Simulation summary

| compound | symmetry | method | net magnetic moment [μB/atom] |
|---|---|---|---|
| Pb₂UO₅ | No. 61 | HSE06+D3 | 0.00 |
| Li₄CdZnIn₄Se₄S₆ | No. 11 | r²SCAN | 0.00 |
| LuBi₃O₆ | No. 11 | r²SCAN+U | 0.00 |
| Zr₃TiO₈ | No. 206 | r²SCAN | 0.00 |
| TlPa₃O₈ | No. 164 | r²SCAN+rVV10 | 0.00 |
| YAsO₄ (yttrium arsenate) | No. 14 | r²SCAN | 0.00 |
| Nb2PdSe6 | P21/c | r²SCAN+rVV10 | 0.00 |
| Zr₇O₂N₆ | No. 194 | r²SCAN | 0.00 |